{"formula": "trigonal V3CrAsSe3", "sg": "P3m1, trigonal", "xc": "r2SCAN", "largest atom-resolved magnetic moment [Bohr magnetons]": 2.89, "magnetization [T]": 0.00, "FM stabilisation energy against the most favourable competing order [meV per magnetic atom]": -170.3}